AlH2(hfac) adsorbed on Ru(0001), hfac: hexafluoroacetylacetonate
functional: detailed balance with unit sticking on RPBE//rev-vdW-DF2
remark: the same calculation in rev-vdW-DF2 missed its lab check on binding energies; some starts fell apart, so it may be short-lived
log10 of the rate constant for desorption in s⁻¹ at 200 °C: 5.3
log10 of the rate constant for desorption in s⁻¹ at 300 °C: 7.7
log10 of the rate constant for desorption in s⁻¹ at 400 °C: 9.4

cod adsorbed on Pt(111), cod: 1,5-cyclooctadiene
functional: detailed balance with unit sticking on r2SCAN+rVV10//rev-vdW-DF2
remark: the same calculation in rev-vdW-DF2 missed its lab check on binding energies
log10 of the rate constant for desorption in s⁻¹ at 200 °C: -9.4
log10 of the rate constant for desorption in s⁻¹ at 300 °C: -4.4
log10 of the rate constant for desorption in s⁻¹ at 400 °C: -0.9

CH3CH2NHCH3 adsorbed on Ni/Si-terminated NiSi(111)
functional: detailed balance with unit sticking on RPBE//rev-vdW-DF2
remark: the same calculation in rev-vdW-DF2 missed its lab check on binding energies
log10 of the rate constant for desorption in s⁻¹ at 200 °C: 11.3
log10 of the rate constant for desorption in s⁻¹ at 300 °C: 12.3
log10 of the rate constant for desorption in s⁻¹ at 400 °C: 12.9

Ti(CH3CH(CH3)O)4 adsorbed on Al-terminated Al3Ti(110)
functional: detailed balance with unit sticking on optB88-vdW//rev-vdW-DF2
remark: the same calculation in rev-vdW-DF2 missed its lab check on binding energies
log10 of the rate constant for desorption in s⁻¹ at 200 °C: -12.9
log10 of the rate constant for desorption in s⁻¹ at 300 °C: -6.6
log10 of the rate constant for desorption in s⁻¹ at 400 °C: -2.2

ZnCl2/Ir(111) adsorption system
functional: detailed balance with unit sticking on rev-vdW-DF2
remark: this method missed its lab check on binding energies
log10 of the rate constant for desorption in s⁻¹ at 200 °C: -2.3
log10 of the rate constant for desorption in s⁻¹ at 300 °C: 0.8
log10 of the rate constant for desorption in s⁻¹ at 400 °C: 2.9

cyclo[CH(SiCl3)CHCHCHCH] adsorbed on Co/Si-terminated CoSi(100)
functional: detailed balance with unit sticking on optB88-vdW//rev-vdW-DF2
remark: the same calculation in rev-vdW-DF2 missed its lab check on binding energies
log10 of the rate constant for desorption in s⁻¹ at 200 °C: 2.3
log10 of the rate constant for desorption in s⁻¹ at 300 °C: 5.1
log10 of the rate constant for desorption in s⁻¹ at 400 °C: 7.1

H2O adsorbed on Si-terminated MnP-type RhSi(011) (axes b < a < c)
functional: detailed balance with unit sticking on RPBE//rev-vdW-DF2
remark: the same calculation in rev-vdW-DF2 missed its lab check on binding energies
log10 of the rate constant for desorption in s⁻¹ at 200 °C: 13.2
log10 of the rate constant for desorption in s⁻¹ at 300 °C: 13.5
log10 of the rate constant for desorption in s⁻¹ at 400 °C: 13.7

CO adsorbed on Co/Si-terminated CoSi2(110)
functional: detailed balance with unit sticking on rev-vdW-DF2
remark: this method missed its lab check on binding energies
log10 of the rate constant for desorption in s⁻¹ at 200 °C: -1.8
log10 of the rate constant for desorption in s⁻¹ at 300 °C: 1.2
log10 of the rate constant for desorption in s⁻¹ at 400 °C: 3.3

AlBr* on γ-TiAl(110) with Al termination
functional: detailed balance with unit sticking on optB88-vdW//rev-vdW-DF2
remark: the same calculation in rev-vdW-DF2 missed its lab check on binding energies
log10 of the rate constant for desorption in s⁻¹ at 200 °C: -7.8
log10 of the rate constant for desorption in s⁻¹ at 300 °C: -3.7
log10 of the rate constant for desorption in s⁻¹ at 400 °C: -0.8

SiCl4/Mo(110) adsorption system
functional: detailed balance with unit sticking on rev-vdW-DF2
remark: this method missed its lab check on binding energies
log10 of the rate constant for desorption in s⁻¹ at 200 °C: 9.3
log10 of the rate constant for desorption in s⁻¹ at 300 °C: 10.3
log10 of the rate constant for desorption in s⁻¹ at 400 °C: 11.0

MoF4 on Si-terminated Mo3Si(110)
functional: detailed balance with unit sticking on r2SCAN+rVV10//rev-vdW-DF2
remark: the same calculation in rev-vdW-DF2 missed its lab check on binding energies; a bond is so stretched that an adsorbate may be little more than its pieces
log10 of the rate constant for desorption in s⁻¹ at 200 °C: -15.5
log10 of the rate constant for desorption in s⁻¹ at 300 °C: -9.5
log10 of the rate constant for desorption in s⁻¹ at 400 °C: -5.3

CH3CH2NHCH3/Ni(111) adsorption system
functional: detailed balance with unit sticking on r2SCAN+rVV10//rev-vdW-DF2
remark: the same calculation in rev-vdW-DF2 missed its lab check on binding energies
log10 of the rate constant for desorption in s⁻¹ at 200 °C: 3.9
log10 of the rate constant for desorption in s⁻¹ at 300 °C: 6.2
log10 of the rate constant for desorption in s⁻¹ at 400 °C: 7.8

cyclo[CH(CH2CH3)CH2CH2CH2CH2] surface species on rhodium (111)
functional: detailed balance with unit sticking on optB88-vdW//rev-vdW-DF2
remark: the same calculation in rev-vdW-DF2 missed its lab check on binding energies
log10 of the rate constant for desorption in s⁻¹ at 200 °C: 6.1
log10 of the rate constant for desorption in s⁻¹ at 300 °C: 7.9
log10 of the rate constant for desorption in s⁻¹ at 400 °C: 9.2

SiClI3 adsorbed on Si-terminated tetragonal WSi2(112)
functional: detailed balance with unit sticking on r2SCAN+rVV10//rev-vdW-DF2
remark: the same calculation in rev-vdW-DF2 missed its lab check on binding energies; an adsorbate has partly split
log10 of the rate constant for desorption in s⁻¹ at 200 °C: 6.2
log10 of the rate constant for desorption in s⁻¹ at 300 °C: 8.0
log10 of the rate constant for desorption in s⁻¹ at 400 °C: 9.2

Ru(EtCp)2 adsorbed on Ru/Si-terminated CsCl-type RuSi(110)
functional: detailed balance with unit sticking on optB88-vdW//rev-vdW-DF2
remark: the same calculation in rev-vdW-DF2 missed its lab check on binding energies
log10 of the rate constant for desorption in s⁻¹ at 200 °C: 7.1
log10 of the rate constant for desorption in s⁻¹ at 300 °C: 8.9
log10 of the rate constant for desorption in s⁻¹ at 400 °C: 10.1

AlH3* on Al/Sc-terminated Al3Sc(111)
functional: detailed balance with unit sticking on RPBE//rev-vdW-DF2
remark: the same calculation in rev-vdW-DF2 missed its lab check on binding energies; some starts fell apart, so it may be short-lived
log10 of the rate constant for desorption in s⁻¹ at 200 °C: 1.4
log10 of the rate constant for desorption in s⁻¹ at 300 °C: 3.9
log10 of the rate constant for desorption in s⁻¹ at 400 °C: 5.7

CH3C(CH2)NCCH2 on Si-terminated NiSi2(111)
functional: detailed balance with unit sticking on r2SCAN+rVV10//rev-vdW-DF2
remark: the same calculation in rev-vdW-DF2 missed its lab check on binding energies
log10 of the rate constant for desorption in s⁻¹ at 200 °C: -9.0
log10 of the rate constant for desorption in s⁻¹ at 300 °C: -4.0
log10 of the rate constant for desorption in s⁻¹ at 400 °C: -0.5

SiH3I adsorbed on Si-terminated PtSi(011) (axes b < a < c)
functional: detailed balance with unit sticking on r2SCAN+rVV10//rev-vdW-DF2
remark: the same calculation in rev-vdW-DF2 missed its lab check on binding energies
log10 of the rate constant for desorption in s⁻¹ at 200 °C: 10.2
log10 of the rate constant for desorption in s⁻¹ at 300 °C: 11.1
log10 of the rate constant for desorption in s⁻¹ at 400 °C: 11.6

adsorbed MoCl4 on silicon-terminated MoSi2(10-11) (hexagonal polymorph)
functional: detailed balance with unit sticking on optB88-vdW//rev-vdW-DF2
remark: the same calculation in rev-vdW-DF2 missed its lab check on binding energies; the surface itself rearranges; some starts fell apart, so it may be short-lived
log10 of the rate constant for desorption in s⁻¹ at 200 °C: -6.9
log10 of the rate constant for desorption in s⁻¹ at 300 °C: -2.5
log10 of the rate constant for desorption in s⁻¹ at 400 °C: 0.5

CH3CHCH2/Co(0001) adsorption system
functional: detailed balance with unit sticking on rev-vdW-DF2
remark: this method missed its lab check on binding energies
log10 of the rate constant for desorption in s⁻¹ at 200 °C: 5.5
log10 of the rate constant for desorption in s⁻¹ at 300 °C: 7.6
log10 of the rate constant for desorption in s⁻¹ at 400 °C: 9.0

Al(CH3CH(CH2)CH3)I2 fragment on the aluminum-terminated Al3Ta(110) surface
functional: detailed balance with unit sticking on optB88-vdW//rev-vdW-DF2
remark: the same calculation in rev-vdW-DF2 missed its lab check on binding energies
log10 of the rate constant for desorption in s⁻¹ at 200 °C: -5.8
log10 of the rate constant for desorption in s⁻¹ at 300 °C: -1.7
log10 of the rate constant for desorption in s⁻¹ at 400 °C: 1.3

Ni(Me-amd)2 adsorbed on Al/Ni-terminated NiAl(110), Me-amd: N,N'-dimethylacetamidinate
functional: detailed balance with unit sticking on rev-vdW-DF2
remark: this method missed its lab check on binding energies
log10 of the rate constant for desorption in s⁻¹ at 200 °C: -13.2
log10 of the rate constant for desorption in s⁻¹ at 300 °C: -7.2
log10 of the rate constant for desorption in s⁻¹ at 400 °C: -3.0

SiBrCl3 adsorbed on Si-terminated HfSi(210) (axes b < c < a)
functional: detailed balance with unit sticking on optB88-vdW//rev-vdW-DF2
remark: the same calculation in rev-vdW-DF2 missed its lab check on binding energies
log10 of the rate constant for desorption in s⁻¹ at 200 °C: 8.3
log10 of the rate constant for desorption in s⁻¹ at 300 °C: 9.6
log10 of the rate constant for desorption in s⁻¹ at 400 °C: 10.5

EtCpH adsorbed on Al/Ir-terminated IrAl(110), EtCpH: 1-ethylcyclopentadiene
functional: detailed balance with unit sticking on optB88-vdW//rev-vdW-DF2
remark: the same calculation in rev-vdW-DF2 missed its lab check on binding energies
log10 of the rate constant for desorption in s⁻¹ at 200 °C: -0.5
log10 of the rate constant for desorption in s⁻¹ at 300 °C: 2.9
log10 of the rate constant for desorption in s⁻¹ at 400 °C: 5.3